First-principles data

With DFT-r2SCAN, we obtain for CsReN2S (Pbcm) a volume per atom of 28.3 Å3/atom.